Ca on Al's site next to Ca on Al's site in wurtzite AlN (P63mc) (charge +1, spin 3/2, about C1 symmetry, nucleus: N with 3 Al at 1.90 to 1.95 Å and 1 Ca at 2.19 Å, 3.46 Å from the atom with the most spin) was studied in r2SCAN on HSE06 geometries (remark: the ground state is unsure; in a test radical the isotropic part was over 25% off the all-electron value), where its ¹⁴N Fermi contact hyperfine constant equals 14.2 MHz and its ¹⁴N anisotropic hyperfine constant b (A∥ = a + 2b) equals 11.2 MHz.